Calculated properties

Compound	Space group	Theory	Electronic DOS at the Fermi energy [per eV per atom]
V6Mo5Mn	Immm	r²SCAN	0.64
SnIn6Zn	C2/m	r²SCAN	0.43